Simulation summary

In2GaPAs2 (P-4m2) | DFT-PBEsol | theoretical gap between filled and empty levels: 0.039 eV